[r²SCAN+rVV10] Ti-Fe-Co compound Ti8FeCo7 in Cmmm, middle pair: D(E) averaged from about 0.4 eV below to about 0.4 eV above EF = 0.571 states/eV per atom, spin polarization P close to the Fermi level = 61.11 %, total magnetic moment per cell = 12.38 μ_B, maximum local spin moment = 1.429 μ_B
[TASK] Hf2Nb2TiC5 in R-3m: D(E) averaged from about 0.4 eV below to about 0.4 eV above EF = 0.215 states/eV per atom